Calculated properties

When Ni3 Sb1 Sn3 (Cm, monoclinic) (+1% isotropic strain within the (100) plane) is calculated with PET-OMat-S (machine-learned potential), the volume is 18.5 Å³ per atom.

When Co1 Rh1 (P4/mmm, tetragonal) is calculated with LDA (remark: doubtful: a missing or small moment may come from starting with too little spin, or none), the density of states within about 0.4 eV of the Fermi level is 1.753 states/eV per atom.